When the reaction Bi(CH3)3(g) → Bi(CH3)2* + CH3* (dissociative adsorption; Bi(CH3)2 goes to the P atom and CH3 to the In atom) at two bonded surface atoms (bare In and bare P) on clean InP(110) (1.47 nm² cell) is calculated with RPBE//r2SCAN+rVV10 (remark: r2SCAN+rVV10 missed its lab check on barriers), the activation barrier (from the adsorbed state) is 1.25 eV, the transition-state energy (relative to the separated reactants) is 1.26 eV and the reverse barrier is 1.59 eV.

When the etch step (*O)SiF3 + HF(g) + NH3(g) → *OH + NH3(g) + SiF4(g) (HF breaking the last Si-O back bond, with NH3 as the proton's relay; once the site has reacted with 2 HF) on a-SiO$_{2}$, surface OH number density = 4.1 per nm² (one Si at the site coordinated before the step to F at 1.56, 1.57 and 1.57 Å and O at 1.60 Å, 1.45 nm² simulation cell) is calculated with RPBE//r2SCAN+rVV10 (remark: r2SCAN+rVV10 missed its lab check on barriers; one patch of a glass that a learned potential made; one site of one small amorphous model; the surface is metastable, as it has a lower form), the activation barrier (from the adsorbed state) is 0.41 eV and the transition-state energy (relative to the separated reactants) is -0.23 eV.

We ran r2SCAN+rVV10 on the etch step Br2(g) → Br (on 1 O) + Br (on 1 Ti) (Br2 breaking its Br-Br bond) on tetragonal SrTiO$_{3}$(001) (clean, TiO$_{2}$-terminated) (1.21 nm^2 surface supercell) (remark: not checked against measurements; a lower path may exist) and found that its activation barrier (from the adsorbed state) is 0.28 eV, its transition-state energy (relative to the separated reactants) is -0.51 eV and its reverse barrier is 0.33 eV.

When the ligand transfer F* + SiCl2(CH3)2 → Cl* + SiFCl(CH3)2, which hands Cl to a top Ga atom (originally bonded to 3 N and 3 F) on 3/4-ML F-covered GaN(0001) (ML = one F per top Ga) (1.40 nm^2 surface supercell) is calculated with RPBE//r2SCAN+rVV10 (remark: r2SCAN+rVV10 missed its lab check on barriers; a higher saddle may lie on the way; other bonds change too; the polar slab has an unscreened field), the activation barrier (from the adsorbed state) is 0.37 eV, the transition-state energy (relative to the separated reactants) is 0.23 eV, the reverse barrier (from the adsorbed products) is 0.92 eV and the overall barrier (largest rise from any state to a later one, desorption included) is 0.37 eV.

We ran RPBE//r2SCAN+rVV10 on the ligand transfer F* + SiH4 → H* + SiH3F, which hands H to a top Ga atom (originally bonded to 3 F and 2 O) on fluorinated β-Ga2O3(010), with 11.6 F per nm² (1.37 nm² cell) (remark: r2SCAN+rVV10 missed its lab check on barriers; the surface is metastable, as it has a lower form) and found that its activation barrier (from the adsorbed state) is 0.53 eV, its transition-state energy (relative to the separated reactants) is 0.51 eV, its reverse barrier (from the adsorbed products) is 1.00 eV and its overall barrier (largest rise from any state to a later one, desorption included) is 0.53 eV.

We ran RPBE//r2SCAN+rVV10 on the reaction O-AlMe2* + H2O → O-AlMe(OH)* + CH4 (co-reactant's ligand exchange; following O-H* + AlMe3 → O-AlMe2* + CH4; the grafted Al is bonded to two O and one OH of the surface) on hydroxylated m-HfO$_{2}$(001) surface with 7.6 nm⁻² of bridging OH (slab area 1.06 nm² per cell) (remark: r2SCAN+rVV10 missed its lab check on barriers; the barrier may be largely the molecule's release from another site) and found that its activation barrier (largest rise from a minimum to a saddle) is 1.11 eV, its transition-state energy (relative to the separated reactants) is 0.74 eV and its reverse barrier (largest rise from a minimum to a saddle) is 2.07 eV.

We ran r2SCAN+rVV10 on the reaction SiH2(NEt2)2 → SiH2(NEt2)* + NEt2* (dissociative adsorption) on bare TiN(100) (1.16 nm² cell) (remark: this method missed its lab check on barriers; crowded by its periodic images; its electronic state is in doubt) and found that its activation barrier (from the adsorbed state) is 1.56 eV, its transition-state energy (relative to the separated reactants) is -1.18 eV, its reverse barrier is 0.35 eV and its overall barrier (largest rise from any state to a later one) is 1.56 eV.

When the reaction B-O + CH3OH → B-OCH3 + H-O of one molecule with one B-O bond in BPSG with an atomic ratio B:P:Si = 3:2:14 (modeled as Si$_{28}$B$_{6}$P$_{4}$O$_{75}$) (reaction at the bond whose TS lies lowest of those examined) is calculated with r2SCAN+rVV10 (remark: barely checked against measurements; the glass is a bond-switching model; probably about 0.2 eV too low, to judge by coupled cluster on molecules), the activation barrier (from the molecule's lowest state beside the bond) is 0.98 eV.

We ran rev-vdW-DF2 on r2SCAN+rVV10 geometries on the reaction Hf-N + HCl → Hf-Cl + H-N of one molecule with one Hf-N bond in amorphous-phase Hf$_{2}$Si$_{2}$O$_{5}$N$_{2}$ (reaction at the bond whose TS lies lowest of those examined) (remark: barely checked against measurements; a learned potential made the glass; probably about 0.2 eV too low, to judge by coupled cluster on molecules; the search is unsure in glasses with a metal; the molecule may have easier ways to react; the attacked bond doesn't fully break) and found that its activation barrier (from the molecule's lowest state beside the bond) is 0.44 eV.

We ran rev-vdW-DF2//r2SCAN+rVV10 on the reaction NH* → N* + H* (decomposition of an adsorbed fragment; the group's H moves to a surface Ge atom that is bonded to its site) bridging neighbouring atoms of two dimers in one row (Si and Si) on otherwise adsorbate-free Si$_{0.5}$Ge$_{0.5}$(001) 2×1 surface, epitaxially strained to Si (−2.0%) (periodic surface cell, 2.36 nm²) (remark: r2SCAN+rVV10 missed its lab check on barriers; one random arrangement of the alloy; the surface rearranged as it relaxed) and found that its activation barrier is 1.95 eV and its reverse barrier is 1.18 eV.

When the reaction AlMe2(OiPr) → AlMe(OiPr)* + Me* (dissociative adsorption) on adsorbate-free Pt(111) (periodic surface cell, 1.07 nm²) is calculated with r2SCAN+rVV10 (remark: this method missed its lab check on barriers; a higher saddle may lie on the way; a lower path may exist; its electronic state is in doubt; the saddle covers only a later part of the step), the activation barrier (from an intermediate) is 0.06 eV and the transition-state energy (relative to the separated reactants) is -2.84 eV.

We ran HSE06-D3(BJ)//r2SCAN+rVV10 on the reaction O-H* + TiF4 → O-TiF3* + HF (first ligand exchange) on hydroxylated anatase-phase TiO$_{2}$ (001), terminal OH site density 4.7 per nm² (periodic surface cell, 1.28 nm²) (remark: r2SCAN+rVV10 missed its lab check on barriers; the saddle covers only part of the step) and found that its activation barrier (from the adsorbed state) is 0.43 eV, its transition-state energy (relative to the separated reactants) is -0.62 eV, its reverse barrier (from the adsorbed products) is 0.13 eV and its overall barrier (largest rise from any state to a later one, desorption included) is 0.65 eV.

When the reaction SiH2(g) + NH2* → NH(SiH3)* (insertion in a surface bond) at a surface In atom on otherwise H-covered InN(0001) (H on three top atoms in four, a neighbouring In bears H, 1.30 nm² cell) is calculated with r2SCAN+rVV10 (remark: not checked against measurements; a higher saddle may lie on the way; the surface rearranged as it relaxed), the activation barrier (from the adsorbed state) is 3.34 eV and the reverse barrier is 2.58 eV.

When the reaction Si2Cl6(g) → Si2Cl5* + Cl* (dissociative adsorption; Si2Cl5 goes to the Si rest atom and Cl to the Si adatom) at an adatom and the nearest rest atom (bare Si and bare Si) on clean Si(111)-2×2 adatom surface (periodic surface cell, 1.54 nm²) is calculated with r2SCAN+rVV10 (remark: this method missed its lab check on barriers), the activation barrier (from the adsorbed state) is 0.23 eV, the transition-state energy (relative to the separated reactants) is -0.29 eV, the reverse barrier is 2.15 eV and the overall barrier (largest rise from any state to a later one) is 0.23 eV.

We ran ωB97M-V//r2SCAN+rVV10 on the reaction N-H* + Mn(iPr-amd)2 → N-Mn(iPr-amd)* + HiPr-amd (first ligand exchange; iPr-amd = N,N'-diisopropylacetamidinato) on β-Si3N4(0001) with 6.0 NH2 and 6.0 NH per nm² (1.50 nm² cell) (remark: r2SCAN+rVV10 missed its lab check on barriers; a higher saddle may lie on the way) and found that its activation barrier (from the adsorbed state) is 0.53 eV, its transition-state energy (relative to the separated reactants) is -0.75 eV, its reverse barrier (from the adsorbed products) is 0.24 eV and its overall barrier (largest rise from any state to a later one, desorption included) is 1.39 eV.

When the etch step CF3I(g) → CF3 (on 1 O) + I (on 3 In) (CF3I breaking its C-I bond) on bare (111) surface of cubic bixbyite In$_{2}$O$_{3}$ (supercell cross-section 1.78 nm²) is calculated with RPBE//r2SCAN+rVV10 (remark: not checked against measurements), the activation barrier (from the adsorbed state) is 1.39 eV, the transition-state energy (relative to the separated reactants) is 1.45 eV, the reverse barrier is 3.59 eV and the overall barrier (largest rise from any state to a later one) is 1.45 eV.

We ran r2SCAN+rVV10 on the reaction OH* + tBuOH → OtBu* + H2O (surface group's replacement) on hydroxylated hexagonal La2O3(0001), with 10.0 OH per nm² (1.20 nm² cell) (remark: not checked against measurements; no saddle was found; the barrier may be largely the molecule's release from another site; the product isn't quite the equation's) and found that its activation barrier (from the adsorbed state) is 1.19 eV.

When the etch step (*Ge)2GeF2 + HF(g) + HF(g) → (*Ge)GeF3 + *GeH + HF(g) (HF breaking the Ge-Ge back bond, with a second HF as the proton's relay; once the site has reacted with 1 HF) on Ge(100)(2×1) with two H atoms per dimer (one on each Ge) (supercell cross-section 1.28 nm²) is calculated with RPBE//r2SCAN+rVV10 (remark: r2SCAN+rVV10 missed its lab check on barriers; a lower path may exist), the activation barrier (from the adsorbed state) is 2.19 eV, the transition-state energy (relative to the separated reactants) is 1.88 eV and the reverse barrier (from the adsorbed products) is 1.69 eV.

We ran HSE06-D3(BJ)//r2SCAN+rVV10 on the reaction O-H* + AlMeCl2 → O-AlCl2* + CH4 (first ligand exchange) on hydroxylated α-Al$_{2}$O$_{3}$(0001) with 15.3 bridging OH per nm² (slab area 1.37 nm² per cell) (remark: r2SCAN+rVV10 missed its lab check on barriers) and found that its activation barrier (from the adsorbed state) is 0.84 eV, its transition-state energy (relative to the separated reactants) is -1.74 eV and its reverse barrier (from the adsorbed products) is 1.71 eV.

We ran rev-vdW-DF2//r2SCAN+rVV10 on the reaction F* + SiF3* → SiF4 (ligand's removal by a reducing agent's fragment; following SiF4 → SiF3* + F*; the grafted Si is bonded to three Ta of the surface) on bare Ta(110) (1.23 nm² cell) (remark: not checked against measurements; its electronic state is in doubt) and found that its activation barrier is 0.93 eV.

We ran ωB97M-V//r2SCAN+rVV10 on the ligand transfer F* + BCl3 → Cl* + BFCl2, which hands Cl to a top Ga atom (originally bonded to 5 F; already with 2 Cl in place of as many F) on GaF3(01-12) at its fivefold site (2.01 nm² cell) (remark: r2SCAN+rVV10 missed its lab check on barriers; a higher saddle may lie on the way; other bonds change too) and found that its activation barrier (from the adsorbed state) is 1.94 eV and its overall barrier (largest rise from any state to a later one, desorption included) is 1.94 eV.

We ran r2SCAN+rVV10 on the etch step *GeF + HF(g) → *GeF-F + H (on 1 O) (HF splitting its H-F bond) on fluorinated tetragonal (rutile) GeO$_{2}$(110) with surface densities of 5.6 nm⁻² terminal F and 5.6 nm⁻² bridging F (supercell cross-section 1.07 nm²) (remark: not checked against measurements; other bonds change too; sensitive to the slab's thickness) and found that its activation barrier (from the adsorbed state) is 2.17 eV, its transition-state energy (relative to the separated reactants) is 1.81 eV and its reverse barrier is 0.62 eV.

When the reaction InCH3(g) + H* → InH(CH3)* (insertion in a surface bond) at a surface Al atom on H-covered AlN(0001) (H on three top atoms in four, 1.00 nm² cell) is calculated with rev-vdW-DF2//r2SCAN+rVV10 (remark: not checked against measurements; a lower path may exist), the activation barrier (from the adsorbed state) is 1.64 eV and the transition-state energy (relative to the separated reactants) is -0.74 eV.

We ran r2SCAN+rVV10 on the reaction AsH2C(CH3)3(g) → AsHC(CH3)3* + H* (dissociative adsorption; AsHC(CH3)3 goes to the In atom and H to the Sb atom) at two bonded surface atoms (bare In and bare Sb) on clean InSb(110) (1.80 nm² cell) (remark: this method missed its lab check on barriers) and found that its activation barrier (from the adsorbed state) is 1.33 eV, its transition-state energy (relative to the separated reactants) is 0.43 eV and its reverse barrier is 0.98 eV.

We ran r2SCAN on r2SCAN+rVV10 geometries on the reaction Hf-O + H2 → Hf-H + H-O of one molecule with one Hf-O bond in amorphous-phase HfAl$_{2}$O$_{5}$ (one reaction site selected for a low transition state, bond length 2.09 Å, 6 O on the attacked Hf, 2 Al and 1 Hf on the leaving O, angles to that bond at O of 99° and 111°) (remark: barely checked against measurements; a learned potential made the glass; other bonds change too; probably about 0.2 eV too low, to judge by coupled cluster on molecules; the search is unsure in glasses with a metal; includes the molecule's move from another atom, where it may react more easily; the attacked bond doesn't fully break) and found that its activation barrier (from the molecule's lowest state beside the bond) is 0.54 eV.

We ran r2SCAN+rVV10 on the reaction CH3* + H* → CH4(g) (recombinative desorption) at two top atoms that face each other across a trough (Ga-CH3 and P-H) on GaP(110), otherwise clean (slab area 1.25 nm² per cell) (remark: this method missed its lab check on barriers) and found that its activation barrier is 1.26 eV and its reverse barrier (from the adsorbed products) is 1.72 eV.

When the etch step (*C)2(*CF)CF + F(g) → (*C)2CF2 + *CF• (F• breaking the C-C dimer bond) on F-terminated diamond(100)-(2×1) with one F per dimer atom (1.01 nm^2 surface supercell) is calculated with HSE06-D3(BJ)//r2SCAN+rVV10 with a CCSD(T) cluster correction (remark: this method missed its lab check on barriers; semilocal DFT tends to lower or remove radicals' barriers), the activation barrier (from the adsorbed state) is 3.06 eV, the transition-state energy (relative to the separated reactants) is 3.08 eV and the reverse barrier is 1.45 eV.